Calculated properties

When a neutral O vacancy in Mg3ZnO4 [P-43m] (32-atom cell, from the pure elements) is calculated with HSE (remark: doubtful: it includes the strain energy of another functional's geometry), the formation energy is 5.7 eV.